Computed values

| Compound | Space group | Theory | Result |
|---|---|---|---|
| Nd3TaO7 | C2221 | DFT-r2SCAN | c-axis electron effective mass 0.84 mₑ; m_e* along b 2.0 mₑ; m_e* along a 3.7 mₑ |
| C26H20Mn2N4O12P2 | P-1 | r²SCAN+rVV10 | effective mass m_n* for electrons 12° away from [110] 1.6 mₑ; electron effective mass m_e* at 19° from a 2.7 mₑ |
| layered lithium chromium oxide | - | r²SCAN+U | electron effective mass in the ab plane 2.9 mₑ; c-axis electron effective mass 14 mₑ |
| Rh2SeSCl2 | Cm | r²SCAN+rVV10 | electron effective mass along a direction 8° from [001] 0.34 mₑ; m_e* along b 0.89 mₑ; effective mass of electrons at an angle of 8° to the normal of the (100) plane 2.0 mₑ |
| HgNpSnI6 | P312 | r²SCAN+rVV10 | electron effective mass in the ab plane 9.5 mₑ; c-axis electron effective mass 22 mₑ |
| FeGa2S4 | I-4 | DFT-r2SCAN | electron effective mass in the ab plane 8.7 mₑ; c-axis electron effective mass 2.7 mₑ |
| Rb2Li5B7O14 | Ama2 | DFT-r2SCAN | m_e* along a 0.53 mₑ; c-axis electron effective mass 0.61 mₑ; m_e* along b 0.78 mₑ |
| K2TlSbCl6 | R3 | r²SCAN+rVV10 | electron effective mass in the ab plane 1.7 mₑ; c-axis electron effective mass 1.2 mₑ |
| Rb2Tl4O7 | P-31m | DFT-r2SCAN | electron effective mass in the ab plane 0.20 mₑ; c-axis electron effective mass 0.21 mₑ |
| Cs5Tc2N6 | C2/c | r²SCAN+rVV10 | m_e* along a 33 mₑ |
| Li3CeSb2 | P-3m1 | DFT-r2SCAN | electron effective mass in the ab plane 0.38 mₑ; c-axis electron effective mass 0.49 mₑ |
| FeAl3 | P42/mnm | DFT-r2SCAN | electron effective mass in the ab plane 1.6 mₑ; c-axis electron effective mass 0.84 mₑ |
| Cs3AgSe2 | R-3c | r²SCAN+rVV10 | electron effective mass in the ab plane 0.49 mₑ; c-axis electron effective mass 0.28 mₑ |
| KSn2I5 | I4/mcm | r²SCAN+rVV10 | electron effective mass in the ab plane 0.21 mₑ |
| K3CuTe2 | R-3c | r²SCAN+rVV10 | electron effective mass in the ab plane 0.42 mₑ; c-axis electron effective mass 0.25 mₑ |
| Ca5Cu2Ir2O12 | P1 | DFT-r2SCAN | electron effective mass at 3° from the normal to the ab plane 3.5 mₑ; electron effective mass m_e* at 3° from a 5.2 mₑ |